Calculated properties

[PBEsol] A15 elemental chromium, substitutional Mn (Mn_{Cr}) (14-fold site), site fraction 1/32: density of states within about 0.4 eV of the Fermi energy = 0.862 states/eV per atom
[r²SCAN+SOC] Ca4Sr4Ba5 (#2), La-for-Sr substitution (La_{Sr}), site fraction 1/8: density of states within about 0.4 eV of the Fermi energy = 1.374 states/eV per atom
[LDA] Bi2AgPtO6 (#146), neutral interstitial N atom (N_{i}), 30-atom host supercell: density of states within about 0.4 eV of the Fermi energy = 0.320 states/eV per atom
[LDA] L12 Rh3Ti: density of states within about 0.4 eV of the Fermi energy = 0.872 states/eV per atom
[PBEsol] Hf4CuZn (P4/mcc), neutral Hf-on-Cu antisite, 24-atom cell: density of states within about 0.4 eV of the Fermi energy = 1.010 states/eV per atom
[r²SCAN+D3(BJ)] ScLa3I4Br4 (#8): density of states within about 0.4 eV of the Fermi energy = 0.685 states/eV per atom, shear modulus (VRH average) = 8.20 GPa, Young's modulus (Voigt–Reuss–Hill average) = 20.88 GPa, ΔE_mix vs. P21/m ScIBr and P21/m LaIBr = 8.335 meV per atom, polycrystalline Poisson's ratio ν (Hill average) = 0.273
[AM05] SnMnAg2S4 (#121), Pb-for-Sn substitution (Pb_{Sn}), site fraction 1/4: density of states within about 0.4 eV of the Fermi energy = 0.239 states/eV per atom, spin polarization P close to the Fermi level = 53.74 %, net spin magnetic moment per cell = 17.96 Bohr magnetons, highest spin magnetic moment among all atomic sites = 4.099 Bohr magnetons
[AM05] Ba2Mg4InGa3 (P-4m2), Cd substituting for Mg (site 2 of 3), 1 in 16: density of states within about 0.4 eV of the Fermi energy = 0.631 states/eV per atom
[r²SCAN+SOC] PdZr6Te2 (#157): density of states within about 0.4 eV of the Fermi energy = 0.642 states/eV per atom
[PBEsol] NbTiBa2O6 (#123), neutral native O interstitial (O_{i}), 30-atom host supercell: density of states within about 0.4 eV of the Fermi energy = 0.126 states/eV per atom
[HSE06] ZrScMg (#129): density of states within about 0.4 eV of the Fermi energy = 0.714 states/eV per atom
[vdW-DF3-opt1] Zr2V3Pt (P63/mmc): density of states within about 0.4 eV of the Fermi energy = 1.060 states/eV per atom
[HSE06] Zr2Ta2MoC5 (Imm2), B substituting for C (site 2 of 5), 1 in 15: density of states within about 0.4 eV of the Fermi energy = 0.226 states/eV per atom
[r²SCAN] Ti4HfC5 (#166), neutral C vacancy (V_{C}) (site 3 of 3), 40-atom host supercell: density of states within about 0.4 eV of the Fermi energy = 0.187 states/eV per atom
[LAK] NiPt2Te6 (#162): density of states within about 0.4 eV of the Fermi energy = 0.401 states/eV per atom
[TM] TaS2 (R-3m): density of states within about 0.4 eV of the Fermi energy = 0.467 states/eV per atom
[HSE06] Ni4Pd3IrSi8 (#8), neutral interstitial H atom (H_{i}), 32-atom host supercell: density of states within about 0.4 eV of the Fermi energy = 0.220 states/eV per atom
[PBEsol] NbTi2CrN4 (#10): density of states within about 0.4 eV of the Fermi energy = 0.581 states/eV per atom, spin polarization P close to the Fermi level = 13.28 %, highest spin magnetic moment among all atomic sites = 1.669 Bohr magnetons
[OFR2] α-Ta2C (P-3m1), Ge substituting for Ta, 1 in 18: density of states within about 0.4 eV of the Fermi energy = 0.268 states/eV per atom
[HSE06] GaInS2 (#140) (remark: doubtful: the average over energy may be far from the value at the Fermi level itself, and can even change the other way): density of states within about 0.4 eV of the Fermi energy = 0.077 states/eV per atom
[LDA] Zn3MgBa2Si4 (#115): density of states within about 0.4 eV of the Fermi energy = 0.253 states/eV per atom
[rVV10] ZnSc2Y (#123), neutral interstitial B atom (B_{i}), 32-atom host supercell: density of states within about 0.4 eV of the Fermi energy = 1.270 states/eV per atom
[PBEsol] Ni6Zn2C (Fm-3m), Ag substituting for Zn, 1 in 8 (remark: doubtful): density of states within about 0.4 eV of the Fermi energy = 0.649 states/eV per atom
[PBEsol] C15 TaV2 (Fd-3m), Sb substituting for Ta, 1 in 8: density of states within about 0.4 eV of the Fermi energy = 1.149 states/eV per atom